DFT results

[r2SCAN+rVV10] α-cristobalite SiO₂(101) slab terminated by 4.9 single Si–OH groups per nm² of surface, etch step (*O)2Si(OH)2 + HF(g) → (*O)SiF(OH)2 + *OH (HF breaking the Si-O back bond; once the site has reacted with 1 H2O), simulation box with 1.63 nm² in-plane area: Si-F distance at the transition state (a bond that the reaction forms) = 1.93 Å, O-H distance at the transition state (a bond that the reaction forms) = 1.13 Å, F-H distance at the transition state (a bond that the reaction breaks) = 1.24 Å, Si-O distance at the transition state (a bond that the reaction breaks) = 1.79 Å, lower bound on the transition state's imaginary frequency = 523 cm-1
[r2SCAN+rVV10] Si(100)-(2×1), with one F on each dimer atom, etch step (*Si)2(*SiF)Si• + CH2F2(g) → (*Si)2(*SiF)SiF + CH2F(g) (the dangling bond taking F from CH2F2), 1.18 nm² cell: Si-F distance at the transition state (a bond that the reaction forms) = 1.90 Å, F-C distance at the transition state (a bond that the reaction breaks) = 1.69 Å, lower bound on the transition state's imaginary frequency = 668 cm-1